Calculated properties

Task: estimate the PBEsol result for the (001) tetragonal lanthanum niobate surface (5.9 Å film).
Answer: ionization potential (IP) 6.80 eV

Task: estimate the HSE06@PBE result for a sheet of B2Hg3O6 in R-3c (2 layers).
Answer: ionization potential (IP) 7.91 eV